Ru in Fm-3m, (110) surface, 16.0 Å film by r²SCAN+SOC => DOS within ~0.2 eV of E$_F$ 1.100 states/eV per atom
EuLaI4 in C2/c, S substituting for I (site 2 of 2), 1 in 16 by HSE (remark: doubtful) => DOS within ~0.4 eV of E$_F$ 0.069 states/eV per atom, degree of spin polarisation around E$_F$ 2.98 %
Mg$_3$S$_2$Se in Immm, S-site As, 1/18 substitution by r²SCAN+D3(BJ)-ATM => M$_{tot}$ per cell 1 Bohr magnetons, maximum site-projected spin moment 0.384 Bohr magnetons
ZrCo$_2$Zn in P4/mmm by OFR2 => DOS within ~0.4 eV of E$_F$ 0.335 states/eV per atom
Ta$_5$Ru$_6$Pt(001) slab in Immm, thickness t = 6.3 Å by PBEsol+DMFT => maximum long-time d-shell magnetic moment in the paramagnetic phase 0.105 Bohr magnetons, instantaneous d-shell moment (maximum over sites) 1.517 Bohr magnetons, QP mass enhancement 1.109
Nb$_4$GaTe$_6$Se$_2$ in Imm2 by MGGAC => DOS within ~0.4 eV of E$_F$ 0.396 states/eV per atom
Ca2MnBr6, neutral Ca vacancy in a sheet, 27-atom cell by r²SCAN+rVV10 => VBM depth below vacuum 7.06 eV
TiSiC$_2$(100) slab in P-4m2, thickness t = 11.1 Å by MS-PBEl => theoretical E$_g$^dir 0.661 eV
Cs$_2$NaMnH$_6$ in P-3m1 by N12-SX => theoretical HOMO-LUMO energy gap ΔE$_{HL}$ 2.927 eV, maximum site-projected spin moment 1.916 Bohr magnetons
MgLa$_2$O$_4$(110) slab in Cmce, thickness t = 7.5 Å by LDA => VBM depth below vacuum 4.89 eV
GaB$_4$As$_4$Sb in I-4 by r²SCAN => hole effective mass (harmonic mean over directions) 0.251 m_e
cubic Rb$_3$Bi(110) slab, thickness t = 6.3 Å by HSE => VBM depth below vacuum 2.19 eV